Simulation summary

Li2ZnSn [Fm-3m]
functional: HSE06+SOC
undoped conductivity over relaxation time (300 K): 990 ×10¹⁸ per Ω m s
undoped conductivity over relaxation time (600 K): 990 ×10¹⁸ per Ω m s
undoped conductivity over relaxation time (900 K): 990 ×10¹⁸ per Ω m s

ordered Hg$_{0.2}$Cd$_{0.8}$Se [#160]
functional: HSE06+SOC
undoped conductivity over relaxation time (600 K): 0.00074 ×10¹⁸ per Ω m s
undoped conductivity over relaxation time (900 K): 0.022 ×10¹⁸ per Ω m s